First-principles data

[harmonic transition-state theory on RPBE//rev-vdW-DF2] reaction Ir(cyclo[CCH2CH2CHCHCH2CH2CH])(Cp)* → Ir(Cp)* + cyclo[CCH2CH2CHCHCH2CH2CH]* on Ir(211) (remark: the barrier may be far too high, as the path may not begin at the reactant's lowest pose): log10(k_f/s⁻¹) at 200 °C = 5.6, log10(k_f/s⁻¹) at 300 °C = 7.1, log10(k_f/s⁻¹) at 400 °C = 8.1, log10 of the reverse rate coefficient in s⁻¹ per surface site at 300 °C, for unit coverages of the reacting species = -3.1
[harmonic transition-state theory on optB88-vdW//rev-vdW-DF2] surface reaction CH2C(O)CHC(CH2)O_ads → CH2C(O)CHC(CH)O_ads + H_ads on Rh(111) with 6.0 × 10¹⁴ cm⁻² of preadsorbed O, slab area 1.01 × 10⁻¹⁴ cm² per cell (remark: the same calculation in rev-vdW-DF2 missed its lab check on clean surfaces' barriers): log10(k_f/s⁻¹) at 200 °C = 0.4, log10(k_f/s⁻¹) at 300 °C = 2.8, log10(k_f/s⁻¹) at 400 °C = 4.4, log10 of the reverse rate coefficient in s⁻¹ per surface site at 300 °C, for unit coverages of the reacting species = 10.4
[harmonic transition-state theory on r2SCAN+rVV10//rev-vdW-DF2] Mo(PF3)2(ads) → Mo(PF3)(ads) + PF3(ads) on Mo(110) (remark: the same calculation in rev-vdW-DF2 missed its lab check on barriers; only an estimate, as no saddle converged): log10(k_f/s⁻¹) at 200 °C = 7.5, log10(k_f/s⁻¹) at 300 °C = 8.3, log10(k_f/s⁻¹) at 400 °C = 8.9, log10 of the reverse rate coefficient in s⁻¹ per surface site at 300 °C, for unit coverages of the reacting species = 12.1
[harmonic transition-state theory on rev-vdW-DF2] the reaction MoCl5* + Si* → MoCl4* + SiCl* on Si-terminated Mo3Si(110) (remark: this method missed its lab check on barriers; a lower path, on which other bonds change too, may exist): log10 of the forward rate coefficient in s⁻¹ per surface site at 200 °C, for unit coverages of the reactants = 5.8, log10 of the forward rate coefficient in s⁻¹ per surface site at 300 °C, for unit coverages of the reactants = 7.0, log10 of the forward rate coefficient in s⁻¹ per surface site at 400 °C, for unit coverages of the reactants = 7.9, log10 of the reverse rate coefficient in s⁻¹ per surface site at 300 °C, for unit coverages of the reacting species = 4.2
[harmonic transition-state theory on r2SCAN+rVV10//rev-vdW-DF2] the reaction SiC* → C* + Si* on Al-terminated Al3Ta(110) (remark: the same calculation in rev-vdW-DF2 missed its lab check on barriers): log10(k_f/s⁻¹) at 200 °C = -2.0, log10(k_f/s⁻¹) at 300 °C = 0.6, log10(k_f/s⁻¹) at 400 °C = 2.3, log10 of the reverse rate coefficient in s⁻¹ per surface site at 300 °C, for unit coverages of the reacting species = 11.7
[harmonic transition-state theory on optB88-vdW//rev-vdW-DF2] *SiH3N(C(CH3)(NCH(CH3)2))(CH(CH3)2) → *iPr-amd + *SiH3 step on cobalt (0001), iPr-amd: N,N'-diisopropylacetamidinate (remark: the same calculation in rev-vdW-DF2 missed its lab check on barriers; the path may rise further; it probably has a faster way to split; only an estimate, as no saddle converged; further bonds break past the saddle): log10(k_f/s⁻¹) at 200 °C = 7.9, log10(k_f/s⁻¹) at 300 °C = 8.4, log10(k_f/s⁻¹) at 400 °C = 8.8, log10 of the reverse rate coefficient in s⁻¹ per surface site at 300 °C, for unit coverages of the reacting species = -7.5, log10 of the probability of reaction per surface impingement from the gas at 300 °C = -3.2
[harmonic transition-state theory on RPBE//rev-vdW-DF2] bond scission in CNH2* yielding CNH* + H* on hexagonal MoSi2(10-11) terminated by Si atoms (remark: the barrier may be too low, as DFT didn't follow the whole path): log10(k_f/s⁻¹) at 200 °C = 1.4, log10(k_f/s⁻¹) at 300 °C = 3.3, log10(k_f/s⁻¹) at 400 °C = 4.7, log10 of the reverse rate coefficient in s⁻¹ per surface site at 300 °C, for unit coverages of the reacting species = 3.6
[harmonic transition-state theory on RPBE//rev-vdW-DF2] reaction Ti(N(CH3)2)2Cl2* + SiI3* → Ti(N(CH3)2)2Cl* + SiClI3* on Si-terminated C54-TiSi2(111) (remark: a lower path, on which other bonds change too, may exist; further bonds break past the saddle): log10 of the forward rate coefficient in s⁻¹ per surface site at 200 °C, for unit coverages of the reactants = -6.3, log10 of the forward rate coefficient in s⁻¹ per surface site at 300 °C, for unit coverages of the reactants = -2.9, log10 of the forward rate coefficient in s⁻¹ per surface site at 400 °C, for unit coverages of the reactants = -0.5, log10 of the reverse rate coefficient in s⁻¹ per surface site at 300 °C, for unit coverages of the reacting species = 5.2
[harmonic transition-state theory on RPBE//rev-vdW-DF2] the reaction NHNH* → NHN* + H* on Ru(0001): log10(k_f/s⁻¹) at 200 °C = 4.1, log10(k_f/s⁻¹) at 300 °C = 5.8, log10(k_f/s⁻¹) at 400 °C = 6.9, log10 of the reverse rate coefficient in s⁻¹ per surface site at 300 °C, for unit coverages of the reacting species = 2.7, log10 of the probability of reaction per surface impingement from the gas at 300 °C = 0.0
[harmonic transition-state theory on r2SCAN+rVV10//rev-vdW-DF2] Mo(NH)F(ad) → Mo(NH)(ad) + F(ad) on β-Mo2N(001) (Mo/N-terminated) (remark: the same calculation in rev-vdW-DF2 missed its lab check on barriers): log10(k_f/s⁻¹) at 200 °C = -0.9, log10(k_f/s⁻¹) at 300 °C = 1.5, log10(k_f/s⁻¹) at 400 °C = 3.2
[harmonic transition-state theory on optB88-vdW//rev-vdW-DF2] CH3N(CH3)CCH* dissociation into N(CH3)2* and CHC* on the Al/Ni-terminated NiAl(110) surface (remark: the same calculation in rev-vdW-DF2 missed its lab check on barriers): log10(k_f/s⁻¹) at 200 °C = 6.4, log10(k_f/s⁻¹) at 300 °C = 7.5, log10(k_f/s⁻¹) at 400 °C = 8.4, log10 of the reverse rate coefficient in s⁻¹ per surface site at 300 °C, for unit coverages of the reacting species = 9.4, log10 of the probability of reaction per surface impingement from the gas at 300 °C = 0.0
[harmonic transition-state theory on RPBE//rev-vdW-DF2] reaction Al(C2H5)2(Cp)* → Al(C2H5)(Cp)* + C2H5* on Al/Rh-terminated RhAl(110): log10(k_f/s⁻¹) at 200 °C = 10.8, log10(k_f/s⁻¹) at 300 °C = 11.2, log10(k_f/s⁻¹) at 400 °C = 11.4, log10 of the reverse rate coefficient in s⁻¹ per surface site at 300 °C, for unit coverages of the reacting species = 6.7, log10 of the probability of reaction per surface impingement from the gas at 300 °C = -5.8
[harmonic transition-state theory on optB88-vdW//rev-vdW-DF2] P(CH3)2* dissociation into PCH3* and CH3* on the Al-terminated θ-CuAl2(001) surface (remark: the same calculation in rev-vdW-DF2 missed its lab check on barriers): log10(k_f/s⁻¹) at 200 °C = -0.7, log10(k_f/s⁻¹) at 300 °C = 1.8, log10(k_f/s⁻¹) at 400 °C = 3.6, log10 of the reverse rate coefficient in s⁻¹ per surface site at 300 °C, for unit coverages of the reacting species = -3.9
[harmonic transition-state theory on RPBE//rev-vdW-DF2] cyclo[C(CH2CH3)(SiCl)CHCHCHCH]* dissociation to (EtCp)* and SiCl* over Si-terminated IrSi(011) (indexed with b < a < c): log10(k_f/s⁻¹) at 200 °C = 8.9, log10(k_f/s⁻¹) at 300 °C = 9.7, log10(k_f/s⁻¹) at 400 °C = 10.2, log10 of the reverse rate coefficient in s⁻¹ per surface site at 300 °C, for unit coverages of the reacting species = 5.4
[harmonic transition-state theory on RPBE//rev-vdW-DF2] the reaction N2* → 2 N* on Ru/Si-terminated CsCl-type RuSi(110) (remark: a much lower path may exist): log10(k_f/s⁻¹) at 200 °C = -20.4, log10(k_f/s⁻¹) at 300 °C = -14.8, log10(k_f/s⁻¹) at 400 °C = -10.9, log10 of the reverse rate coefficient in s⁻¹ per surface site at 300 °C, for unit coverages of the reacting species = -4.5, log10 of the probability of reaction per surface impingement from the gas at 300 °C = -29.4
[harmonic transition-state theory on rev-vdW-DF2] the reaction COH* → CO* + H* on N-terminated ε-TaN(10-11) (remark: this method missed its lab check on barriers): log10(k_f/s⁻¹) at 200 °C = 8.7, log10(k_f/s⁻¹) at 300 °C = 9.5, log10(k_f/s⁻¹) at 400 °C = 10.0, log10 of the reverse rate coefficient in s⁻¹ per surface site at 300 °C, for unit coverages of the reacting species = -0.4